| Crystal | Space group | System | Method | Remark | Result |
|---|---|---|---|---|---|
| α-quartz silica | #154 | iron in an interstitial position (Feᵢ), total spin moment of 3 μB in the +1 charge state and 4 μB in the 0 charge state, with a metastable structure in the 0 charge state | DD-r2SCAN | from an extrapolated curve; such values missed their lab check | E_rel (q = 0, from the q = +1 geometry) 1.44 eV; Huang–Rhys factor S for relaxation in charge state 0 from the geometry of charge state +1 40 |
| baddeleyite-type hafnium oxide | - | nitrogen in an interstitial position (Nᵢ), overall spin moment 1 μB when the defect charge is 0, 0 μB when it is -1 | r²SCAN | such values missed their lab check | E_rel (q = 0, from the q = -1 geometry) 1.37 eV; Huang–Rhys factor S for relaxation in charge state 0 from the geometry of charge state -1 48; ħω_eff, charge state q = 0, along the 0/-1 configuration coordinate 25 meV; E_rel (q = -1, from the q = 0 geometry) 1.66 eV; Huang–Rhys factor S for relaxation in charge state -1 from the geometry of charge state 0 42; ħω_eff, charge state q = -1, along the 0/-1 configuration coordinate 36 meV |
| gallium nitride (GaN) | - | ruthenium on the gallium site (Ru_Ga), overall spin moment 1 μB when the defect charge is +2, 0 μB when it is +1 | HSE06 | such values missed their lab check | E_rel (q = +2, from the q = +1 geometry) 0.47 eV; Huang–Rhys factor S for relaxation in charge state +2 from the geometry of charge state +1 8.1; ħω_eff, charge state q = +2, along the +2/+1 configuration coordinate 50 meV; E_rel (q = +1, from the q = +2 geometry) 0.48 eV; Huang–Rhys factor S for relaxation in charge state +1 from the geometry of charge state +2 8.2; ħω_eff, charge state q = +1, along the +2/+1 configuration coordinate 51 meV |
| c-indium oxide | - | vacancy-hydrogen pair (V_O–Hᵢ), overall spin moment 0 μB when the defect charge is +3, 1 μB when it is +2 | HSE06 | one charge is never the lowest (negative U); the pair isn't bound at some charges; from an extrapolated curve; such values missed their lab check | E_rel (q = +2, from the q = +3 geometry) 0.35 eV; Huang–Rhys factor S for relaxation in charge state +2 from the geometry of charge state +3 12 |